Calculations on HfTe (#129) with r2SCAN+rVV10 yield a density of 10.27 g/cm³, an energy above competing phases of 12 meV/atom, a cohesive energy of 5.40 eV/atom and a states at Fermi level of 0.56 per eV per atom.
Calculations on hexagonal BaTiO3 (#194) with r2SCAN with the gap of HSE06, with independent particles yield a film's extinction coefficient k at 248 nm of 0.72 and a film's refractive index n at 248 nm of 2.78.